DFT results

[r2SCAN] Pt4FeSr2Ge3 in P-4m2, tetragonal: DOS at EF with SOC = 0.51 per eV per atom
[r2SCAN] Sn7Co5 in I4mm, tetragonal: DOS at EF with SOC = 0.41 per eV per atom
[r2SCAN+rVV10] KCuAm2Se4 in Cmcm: DOS at EF with SOC = 0.89 per eV per atom
[r2SCAN] Mg5Sn6 in Immm: DOS at EF with SOC = 0.39 per eV per atom
[r2SCAN] Zn2IrRh3 in P4/mmm, tetragonal: DOS at EF with SOC = 0.85 per eV per atom, cohesive energy including spin-orbit coupling = 4.43 eV/atom
[r2SCAN] Pu2Rb5F12 in C2/m, monoclinic: DOS at EF with SOC = 0.52 per eV per atom
[r2SCAN] La6FeSn2 in P-62m: DOS at EF with SOC = 0.63 per eV per atom
[r2SCAN+U] NiPtSnO6 in P42nm: DOS at EF with SOC = 0.18 per eV per atom
[r2SCAN] PtRh5Sc6 in Cmmm, orthorhombic: DOS at EF with SOC = 0.43 per eV per atom, cohesive energy including spin-orbit coupling = 5.72 eV/atom
[r2SCAN] IrRh in P4/mmm, tetragonal: DOS at EF with SOC = 1.07 per eV per atom, cohesive energy including spin-orbit coupling = 5.85 eV/atom
[r2SCAN] Pt2InGe2 in C2/m: DOS at EF with SOC = 0.23 per eV per atom
[r2SCAN] InIrSr2C in P4/mmm, tetragonal: DOS at EF with SOC = 0.40 per eV per atom
[r2SCAN] Ir2Sc4Si in R-3m, rhombohedral: DOS at EF with SOC = 0.38 per eV per atom, cohesive energy including spin-orbit coupling = 5.64 eV/atom
[r2SCAN] Sn4Ga2In5 in C2/m, monoclinic: DOS at EF with SOC = 0.42 per eV per atom
[r2SCAN] Sn2Ni9Sc in P4/mmm, tetragonal: DOS at EF with SOC = 0.60 per eV per atom
[r2SCAN] Y4NiSn8 in Pmm2: DOS at EF with SOC = 0.33 per eV per atom